Calculated properties

Task: estimate the r²SCAN+rVV10 with HSE06 band edges result for an As-on-Te substitution (AsTe) in orthorhombic Cs2Te2 [Pbam] (at the defect's most favorable μ limit).
Answer: midgap formation energy 0.84 eV

Q: What does r²SCAN+rVV10 with HSE06 band edges give for an Al-on-Sn substitution (AlSn) in orthorhombic SnZnBaS4 [Fdd2] (16b position, fractional coordinates 0.07, 0.38, 0.29, optimal growth conditions for forming the defect) (remark: further charges may be stable)?
A: The midgap formation energy is 0.31 eV.

Q: What does r²SCAN+rVV10 with HSE06 band edges give for a S-on-O substitution (SO) in monoclinic PdSe2O5 [C2/c] (8f site at (0.13, 0.23, 0.13), in equilibrium with the host's decomposition products)?
A: The midgap formation energy is 3.35 eV.

Q: What does r²SCAN with HSE06 band edges give for a Be-on-B substitution (BeB) in monoclinic Sr3B2S6 [C2/c] (at the defect's most favorable μ limit)?
A: The midgap formation energy is 0.46 eV.

Task: estimate the r²SCAN+rVV10 with HSE06 band edges result for the Sn self-interstitial (Sn_i) in ilmenite SnTiO3 (at the defect's most favorable μ limit) (remark: further charges may be stable).
Answer: midgap formation energy 1.75 eV

Q: What does r²SCAN with HSE06 band edges give for a N-on-O substitution (NO) in monoclinic W2InCuO8 [C2/c] (8f (0.14, 0.05, 0.06), growth conditions giving the lowest defect formation energy)?
A: The midgap formation energy is 2.39 eV.

Task: estimate the r²SCAN with HSE06 band edges result for Sm on Cd's site in CdZn4Se4S [Imm2] (in the growth that favours it most).
Answer: midgap formation energy 0.88 eV

Q: What does r²SCAN with HSE06 band edges give for F on O's site in YScO3 [P63cm] (site 6c at 0.36 0 0.44, in the growth that favours it most) (remark: further charges may be stable)?
A: The midgap formation energy is -1.91 eV.